Simulation summary

Q: What does DFT-r2SCAN give for Cu_Ag (next to 9 Ag and 5 Sc) in tetragonal Ag₃Sc₂ (#139) (on 1 of 15 sublattice sites)?
A: The DOS within ~0.4 eV of EF is 0.624 states/eV per atom.

Q: What does DFT-HSE06 give for cubic IrK₂Br₆(111) (17.6 Å thick layer) (remark: doubtful: it includes the strain energy of another functional's geometry)?
A: The surface energy σ is 0.06 J/m².

Task: estimate the TM result for Nb_Rh⁰ in orthorhombic RhNbSi (#62) (supercell size: 24 atoms).
Answer: DOS within ~0.4 eV of EF 0.511 states/eV per atom

Task: estimate the PET-OMAD-S (machine-learned potential) result for Cd3Hg2SeTe4 (R3m) (remark: without LO-TO splitting).
Answer: highest phonon wavenumber at q = 0 (without LO–TO splitting) 164 cm⁻¹

Task: estimate the DFT-PBEsol result for monoclinic Nb₂FeO₆(001) (#12) (11.9 Å thick layer).
Answer: largest local spin magnetic moment μ_spin 3.305 Bohr magnetons

Task: estimate the DFT-r2SCAN result for tetragonal ordered Hf₀.₅Zr₀.₅Ag(110) (#99) (9.7 Å thick layer).
Answer: surface energy σ 1.67 J/m²

Task: estimate the BLYP result for tetragonal Al₃CuCo₂ (#123).
Answer: DOS within ~0.4 eV of EF 0.409 states/eV per atom

Q: What does r2SCAN+D3(BJ) give for monoclinic Ti₃Se₃S₂Te (#8)?
A: The average distance from S to its 3 nearest neighbors is 2.406 Å and the average distance from Se to its 3 nearest neighbors is 2.554 Å.